Simulation summary

1. a free-standing (100) film of 6 cation layers cut from θ (C2/m) Al2O3, indexed on a 11.8 × 2.9 × 5.6 Å cell, 2×1 cell, with 1 H2O taken up on each face per 33 Å² cell: r2SCAN+rVV10 (remark: not checked against measurements) surface stress σ_s parallel to the 5.81 Å side of the cell (+ tensile, − compressive) 2.96 N/m, diagonal component of the surface stress tensor perpendicular to the 5.81 Å lattice vector (tension taken as positive) 2.10 N/m, shear surface stress abs(f_12) (axis 1 along the 5.81 Å lattice vector) 0.00 N/m